Simulation summary

When Ni<sub>12</sub>Ca (I4/mmm) is calculated with r2SCAN meta-GGA, the largest atomic magnetic moment is 0.82 μ_B, the μ_0M_s is 0.60 T, the absolute DOS spin polarization at E<sub>F</sub> is 74 % and the magnetic energy difference ΔE = E<sub>other</sub> − E<sub>FM</sub> (lowest-energy other order) is 57 meV per magnetic atom.
When V<sub>2</sub>LiBr<sub>6</sub> (P312) is calculated with r²SCAN+U, the largest atomic magnetic moment is 2.59 μ_B, the μ_0M_s is 0.27 T and the magnetic energy difference ΔE = E<sub>other</sub> − E<sub>FM</sub> (lowest-energy other order) is 7 meV per magnetic atom.
When Mn<sub>3</sub>Cu<sub>7</sub>O<sub>10</sub> (C2/m) is calculated with r2SCAN meta-GGA, the largest atomic magnetic moment is 3.47 μ_B, the μ_0M_s is 0.36 T, the absolute DOS spin polarization at E<sub>F</sub> is 67 % and the magnetic energy difference ΔE = E<sub>other</sub> − E<sub>FM</sub> (lowest-energy other order) is 22.4 meV per magnetic atom.
We ran DFT (PBE) on Mn2Hf3Ta2O13 (P1) and found that its largest atomic magnetic moment is 4.14 μ_B, its μ_0M_s is 0.00 T and its magnetic energy difference ΔE = E<sub>other</sub> − E<sub>FM</sub> (lowest-energy other order) is -15 meV per magnetic atom.
When Pb<sub>6</sub>AgGd (Fm-3m) is calculated with r2SCAN meta-GGA, the largest atomic magnetic moment is 7.24 μ_B, the μ_0M_s is 0.00 T, the absolute DOS spin polarization at E<sub>F</sub> is 0.0 % and the magnetic energy difference ΔE = E<sub>other</sub> − E<sub>FM</sub> (lowest-energy other order) is -47 meV per magnetic atom.
When VBaO<sub>3</sub> (Pm-3m) is calculated with r²SCAN+rVV10, the largest atomic magnetic moment is 0.87 μ_B, the μ_0M_s is 0.19 T, the absolute DOS spin polarization at E<sub>F</sub> is 100 % and the magnetic energy difference ΔE = E<sub>other</sub> − E<sub>FM</sub> (lowest-energy other order) is 13 meV per magnetic atom.
We ran DFT (PBE) on PdCuO<sub>2</sub> (Pmna) and found that its largest atomic magnetic moment is 0.41 μ_B, its μ_0M_s is 0.00 T and its magnetic energy difference ΔE = E<sub>other</sub> − E<sub>FM</sub> (lowest-energy other order) is -33.9 meV per magnetic atom.
We ran r²SCAN+U on VO<sub>2</sub> (I4/mmm) and found that its largest atomic magnetic moment is 0.68 μ_B, its μ_0M_s is 0.00 T and its magnetic energy difference ΔE = E<sub>other</sub> − E<sub>FM</sub> (lowest-energy other order) is -10.7 meV per magnetic atom.